Calculated properties

Within DFT-r2SCAN, the (10-14) facet of ZrNbN2 (R-3m, rhombohedral) is found to have a surface energy of 1.38 J/m².

LiMoO2 (P-1, triclinic) was studied in DFT-HSE06, where its calculated band gap equals 1.57 eV.

Dy2MgTiO6 (P21/c, monoclinic) was studied in DFT-HSE06 (remark: 4f levels left out), where its calculated band gap equals 5.00 eV.

Within DFT-r2SCAN, Li5Sc4TiRh4TlSn5 (I-4, tetragonal) is found to have a magnetic moment of 0.00 μB per atom.

Within rev-vdW-DF2, gamma-nitrogen (N) is found to have a magnetic moment of 0.00 μB per atom.

Within DFT-HSE06, La2Th3O9 (I-4m2, tetragonal) is found to have a static dielectric constant of 19.6.

In5AlS9 (P63cm, hexagonal) was studied in r²SCAN+rVV10, where its density equals 4.49 g/cm³ and its cohesive energy equals 3.78 eV/atom.

Within phonons alone in r²SCAN, at 300 K, CrOs3B8 (P63/mmc) is found to have a mean free path of electrons at 300 K in r2SCAN of 17.0 nm.

SbSe (P21/m, monoclinic) was studied in r²SCAN+rVV10, where its magnetic moment equals 0.00 μB per atom.

Within DFT-r2SCAN, Li3Sr2NbP4 (P-3m1) is found to have a bulk modulus of 46 GPa.

Sr2Pb3Si3O11 (P-6, hexagonal) (temperature: 300) was studied in Boltzmann equation in r²SCAN, where its mean width of the phonons, as a share of their frequency, in r2SCAN at 300 K equals 10.0 %.

Within isotropic Eliashberg theory in r²SCAN, Zr2Mo2C3 (C2/m, monoclinic) (spin-orbit: if heavy) is found to have a superconducting temperature by isotropic Eliashberg theory of 1.9 K.

The (011) facet of NaLi3Be2F8 (Ima2, orthorhombic) was studied in DFT-r2SCAN, where its surface energy equals 0.38 J/m².

Ge3Te2Se (Cm, monoclinic) was studied in r²SCAN+rVV10, where its formation energy equals -0.09 eV per atom.

AgHgGaTe3 (Cm, monoclinic) was studied in HSE06 with spin-orbit coupling, where its band gap with spin-orbit coupling in HSE06 equals 0.18 eV, its spin splitting at the valence edge in HSE06 equals 48 meV, its linear coefficient of the valence edge's spin splitting in HSE06 equals 2.28 eV Å, its share of Rashba's pattern in the valence edge's spins in HSE06 equals 82 %, its share of the valence edge's spins on one axis in HSE06 equals 88 % and its overall share of the valence edge's spins on one axis in HSE06 equals 77 %.

Ca2Pt3O8 (R-3m, rhombohedral) (temperature: 300) was studied in Boltzmann equation in PET-MAD, on a structure that the potential relaxed and DFT didn't, where its mean lattice thermal conductivity at 300 K by the Boltzmann equation in a learned potential equals 21.78 W/(m K), its lattice thermal conductivity in its best direction at 300 K by the Boltzmann equation in a learned potential equals 25.94 W/(m K), its lattice thermal conductivity in its worst direction at 300 K by the Boltzmann equation in a learned potential equals 13.48 W/(m K), its ratio of the best direction's lattice thermal conductivity to the worst's at 300 K by the Boltzmann equation in a learned potential equals 1.92, its mean lattice thermal conductivity with one isotope of each element at 300 K by the Boltzmann equation in a learned potential equals 22.00 W/(m K) and its mean width of the phonons, as a share of their frequency, at 300 K by the Boltzmann equation in a learned potential equals 0.80 %.

Within DFT-HSE06, TiSn2SiO6 (R3m, rhombohedral) (remark: without LO-TO splitting) is found to have a highest zone-center phonon of 826 cm⁻¹.

Within r²SCAN+rVV10, ScHf3S6 (C2/m, monoclinic) is found to have a shear modulus of 54 GPa and a Young's modulus of 132 GPa.

Measurements on CoPd3 (phase not stated) find a saturation moment per atom of 0.84 μB. Within DFT-r2SCAN, CoPd3 (P63/mmc, hexagonal) is found to have a magnetic moment of 0.79 μB per atom.

Zn3Mn2FeSn6N12 (I-4, tetragonal) was studied in DFT-r2SCAN, where its density equals 6.27 g/cm³, its energy above competing phases equals 87 meV/atom, its cohesive energy equals 3.91 eV/atom and its states at Fermi level equals 0.16 per eV per atom.

Within r²SCAN+DMFT at 600 K with no U on the anions, paramagnetic, at long wavelengths, CuPtCrO4 (P4122, tetragonal) (double counting: following, bands: r2scan, kelvin: 600, wavelength: 633) is found to have a long-wave refractive index by DMFT of 3.00.

In2Ga2SiTe4 (C2, monoclinic) was studied in r²SCAN+rVV10, where its bulk modulus equals 36 GPa.

ScAl7N8 (Pm, monoclinic) was studied in DFT-r2SCAN, where its density equals 3.30 g/cm³, its energy above competing phases equals 99 meV/atom and its cohesive energy equals 5.82 eV/atom.

Zr4SiP3 (P-6m2, hexagonal) was studied in DFT-PBEsol, where its formation energy equals -1.28 eV per atom.

The (131) facet of C49 zirconium disilicide was studied in DFT-r2SCAN, where its surface energy equals 1.61 J/m².

Within DFT-HSE06, KYHf2N4 (R-3m) (temperature: 300) is found to have a lattice thermal conductivity in its best direction at 300 K by the Boltzmann equation in HSE06 of 19.32 W/(m K), a mean lattice thermal conductivity with one isotope of each element at 300 K by the Boltzmann equation in HSE06 of 14.57 W/(m K), a share of the heat-carrying phonons' scattering that is by four-phonon collisions at 300 K by the Boltzmann equation in HSE06 of 8.3 %, a free path beyond which half of the heat is carried at 300 K by the Boltzmann equation in HSE06 of 25.5 nm, a lattice thermal conductivity along a at 300 K by the Boltzmann equation in HSE06 of 19.32 W/(m K) and a lattice thermal conductivity along b at 300 K by the Boltzmann equation in HSE06 of 19.32 W/(m K).

V3SiN (Cmcm, orthorhombic) was studied in DFT-r2SCAN, where its formation energy equals -0.90 eV per atom.

NiSn2 (Fm-3m, cubic) was studied in DFT-r2SCAN, where its formation energy equals -0.13 eV per atom.

NbBO4 (I41/amd, tetragonal) (temperature: 300) was studied in Boltzmann equation in PET-MAD, on a structure that the potential relaxed and DFT didn't, where its mean lattice thermal conductivity at 300 K by the Boltzmann equation in a learned potential equals 35.06 W/(m K), its lattice thermal conductivity in its best direction at 300 K by the Boltzmann equation in a learned potential equals 44.13 W/(m K), its lattice thermal conductivity in its worst direction at 300 K by the Boltzmann equation in a learned potential equals 30.53 W/(m K), its ratio of the best direction's lattice thermal conductivity to the worst's at 300 K by the Boltzmann equation in a learned potential equals 1.45, its mean lattice thermal conductivity with one isotope of each element at 300 K by the Boltzmann equation in a learned potential equals 35.23 W/(m K) and its mean width of the phonons, as a share of their frequency, at 300 K by the Boltzmann equation in a learned potential equals 0.70 %.

The (101) surface of Bi8Zr3Ti5O28 (P1) was studied in DFT-r2SCAN, where its surface energy equals 0.91 J/m².

Within DFT-r2SCAN, CuB4As3S2 (I-4m2, tetragonal) (temperature: 300) is found to have a lattice thermal conductivity in its best direction at 300 K by the Boltzmann equation in r2SCAN of 32.67 W/(m K), a mean lattice thermal conductivity with one isotope of each element at 300 K by the Boltzmann equation in r2SCAN of 26.32 W/(m K), a share of the heat-carrying phonons' scattering that is by four-phonon collisions at 300 K by the Boltzmann equation in r2SCAN of 8.4 %, a free path beyond which half of the heat is carried at 300 K by the Boltzmann equation in r2SCAN of 98.5 nm, a lattice thermal conductivity along a at 300 K by the Boltzmann equation in r2SCAN of 32.67 W/(m K) and a lattice thermal conductivity along b at 300 K by the Boltzmann equation in r2SCAN of 32.67 W/(m K).

Within Boltzmann equation in the hybrid HSE06, Na2LiTaNb2O6 (R3m, rhombohedral) (temperature: 300) is found to have a mean lattice thermal conductivity at 300 K by the Boltzmann equation in HSE06 of 16.54 W/(m K), a lattice thermal conductivity in its worst direction at 300 K by the Boltzmann equation in HSE06 of 1.85 W/(m K), a ratio of the best direction's lattice thermal conductivity to the worst's at 300 K by the Boltzmann equation in HSE06 of 12.93, a mean width of the phonons, as a share of their frequency, at 300 K by the Boltzmann equation in HSE06 of 1.85 % and a share of the lattice thermal conductivity that is tunnelling between modes at 300 K by the Boltzmann equation in HSE06 of 1.68 %.